First-principles data

Compound & Symmetry & Case & Method & Result \\
\hline
Li3NbS4 & No. 215 & (001) plane strained biaxially by +0.75% & PET-OMat-S (machine-learned potential) & frequency of the lowest Γ-point optical mode (negative values denote imaginary frequencies) 93.96 cm⁻¹ \\
TiVSi4 & No. 22 & (100) plane strained biaxially by -1% & PET-OMAD-S (machine-learned potential) & volume per atom 12.9 A^3/atom \\
As4SSe3I4 & Pm & - & PBE+D3(BJ) & electron effective mass m* 0.24 m0 \\
Cs2SnCdCl6 & No. 123 & pressure: 8 GPa & DFT-PBEsol & cell length a 5.065 Å; c 10.05 Å; density ρ 4.570 g/cm^3; average nearest-neighbour interatomic distance 2.701 Å; mean Cd-site bond distance (CN = 6) 2.502 Å \\